Simulation summary

| Compound | Symmetry | System | Functional | Energy of substitution [eV] |
|---|---|---|---|---|
| MoReS2Te2 | Imm2 | W substituting for Mo (W_{Mo}), substituted fraction x = 1/4 | PET-OMat-S (machine-learned potential) | 0.56 |
| GaAl3O6 | R3 | N substituting for O (N_{O}) (site 1 of 2), substituted fraction x = 1/24 | PBEsol | 5.42 |